DFT results

Task: estimate the r²SCAN on r²SCAN+rVV10 geometries result for a surface O atom (bonded to Al, and to Hf of the adsorbate; level with the adsorbate-free surface's top heavy atom) beside the adsorbed product of the step O-H* + Hf(NEtMe)4 → O-Hf(NEtMe)3* + HNEtMe on hydroxylated α-Al2O3(0001) surface with 5.1 terminal and 5.1 bridging OH groups per nm² (coverage 0.73 per nm²) (remark: the product may have lower forms).
Answer: ground-state QTAIM charge of O -1.47 e and Bader charge on O in the core-hole state, including the charge of the hole -0.83 e

Task: estimate the r²SCAN molecular dynamics result for the O primary knock-on atom (PKA) in GaInO4Zn (layered, Ga/Zn-ordered structure, axes b < a < c, bonded to 3 In and 1 Zn, 182-atom cell at 0 K, kicked along [0.54 -0.85 1], 38° from pointing at a bonded neighbour, on a line that passes 0.7 Å from the O atom 4.7 Å ahead, one trajectory after a recoil of 18.8 eV) (remark: may be off, as a trajectory didn't conserve energy well).
Answer: recoil atom kinetic energy after 314.1 fs 0.04 eV and recoil atom kinetic energy after 467.85 fs 0.04 eV

Q: What does r²SCAN + T-matrix give for F on Sb's site in zinc-blende GaSb in F-43m (neutral, F relaxed off the site, like an interstitial beside a vacancy) (remark: not checked against measurements)?
A: The ν_res, lowest resonant scattering frequency of phonons, sharp or broad, from phase shifts is 1.3 THz.

Task: estimate the LDA on PBEsol geometries result for In randomly substituted for Si in NiSi in Pnma, no. 62 (3.1 per 100 lattice sites, or 6% of the Si sites).
Answer: Fermi-level DOS per atom 0.27 states/(eV atom)

Task: estimate the LAK on r²SCAN geometries result for ZnSe:Al (F-43m, N_Al = 6.9×10²⁰ cm⁻³, 3.12% of Zn sites) (periodic array of neutral dopants, at the undoped r2SCAN lattice, no spin-orbit coupling) (remark: the same calculation in HSE06 missed its lab check).
Answer: BM shift (undoped host, RBA, same electron density n) 1.198 eV, Drude effective mass of the dopant-free host with as many conduction electrons, modelled with rigid bands 0.399 m_0 and rigid-band unscreened plasma energy of the pristine host at equal electron density 1.54 eV

Task: estimate the GGA-PBEsol result for rock-salt ZnO co-doped with 4.17 at.% Na and 4.17 at.% Ga (cation basis) (stress-free, one quasi-random Zn44Na2Ga2O48 cell) (remark: the same calculation in HSE06 missed its lab check).
Answer: calculated Eg (counting any defect levels) 0.8 eV

Task: estimate the ωB97M-V/C-PCM//B3LYP-D4 result for aqueous-phase rupture of the Si–O linkage by H2O, facilitated by H3PO4, in tin silicate modeled as the cluster Si(OH)3-OSn(OH)3 (3 further explicit waters, etchant at 1 mol/L, associative path) (remark: this method missed its lab check; in ωB97M-V/SMD it lies below a neighboring minimum, so is no barrier from that side; includes the metal's uptake of water; the metal may hold too few waters; forms with a further bridge, which can be much lower, were left out).
Answer: Gibbs free energy change at 25 °C from the isolated reactants to the third transition state (transfer of hydrogen) 1.0 kJ/mol

Q: What does RPBE//r²SCAN+rVV10 give for the Ru(10-10) surface carrying 8.7 adsorbed sulfur atoms per nm², with no termination before adsorption (0.92 nm² cell) (remark: r2SCAN+rVV10 missed its lab check on level shifts; r2SCAN+rVV10's magnetism here may be an artefact)?
A: The Φ is 5.02 eV and the Δφ vs. the unmodified surface is 0.46 eV.

Q: What does PBEsol ΔSCF on r²SCAN geometries give for the Re_Ti defect in rutile O2Ti (charge +3, atom: Ti with 6 O at 1.88 to 2.10 Å, 3.7 Å from the defect) (remark: such values missed their lab check, which had only other elements)?
A: The Ti 2p binding energy shift with respect to the pristine bulk is -0.08 eV.

Task: estimate the r²SCAN on HSE06 geometries result for the B_Al–Be_Al center in wurtzite AlN in P63mc, no. 186 (charge 0, spin 1/2, about C1 symmetry, nucleus: Al with 4 N at 1.88 to 1.93 Å, 4.3 Å from the atom with the most spin).
Answer: aluminum-27 nuclear quadrupole coupling eQV_zz/h 2.33 MHz and N↑ − N↓ in the atom's Voronoi cell 0.011 electrons

Q: What does GGA-PBEsol give for the band of the Si-O stretch of O bonded to Hf and Si (mixed with the bend of OH bonded to Si; one mode per cell) at the reacting site after the step O-H* + HfCl4 → O-HfCl3* + HCl on Si(111)–OH at 100% coverage of the Si atop sites (1.2 nm² cell) (remark: not checked against measurements; an idealized termination; the product may have lower forms)?
A: The surface-normal component of the infrared intensity per cell is 170 km/mol.

Task: estimate the LC-ωPBE-D3(BJ)/SMD//B3LYP-D4 result for the aqueous cleavage of the Si-N bond of Si(NH2)2F-N(SiH3)2 (a cluster model of silicon nitride) by the HO2⁻ anion with its O-O bond intact (3 further explicit waters, etchant at 1 mol/L, associative path) (remark: this method missed its lab check).
Answer: Gibbs free energy of the reactant complex relative to the separated reactants at 25 °C 16.0 kJ/mol, free energy of TS1 (Si–O formation with H transfer) relative to the isolated reactants at 25 °C 38.8 kJ/mol, G(first intermediate, adduct) − G(separated reactants) at 25 °C -8.2 kJ/mol, Gibbs energy ΔG of transition state 2 (transfer of hydrogen) relative to the infinitely separated reactants at 25 °C 1.0 kJ/mol, relative free energy at 25 °C of the adduct formed as the second intermediate, with the sum of the isolated reactants set to zero -7.6 kJ/mol and relative Gibbs energy of transition state 3 (Si-O formation and 2 H transfers, separated reactants = 0, 25 °C) 36.0 kJ/mol